DFT results

crystal; symmetry; system; method; result
Zn10Ni3O16; C2/m; -; r2SCAN+U; net magnetization 0.00 μB/atom
Si2ON2; Pbcn; temperature: 300; Boltzmann equation in the hybrid HSE06; "κl,avg (HSE06, T = 300 K) 68.9 W/(m K); κL along the lowest-κ direction at 300 K (HSE06, BTE) 53.49 W/(m K); HSE06 Boltzmann-transport lattice thermal conductivity anisotropy (highest/lowest direction) at 300 K 1.48; HSE06 mean relative line width of the phonon modes at 300 K from the Peierls-Boltzmann equation 0.38 %; wave-like tunneling fraction of κL at 300 K from the Boltzmann transport equation with HSE06 0.56 %"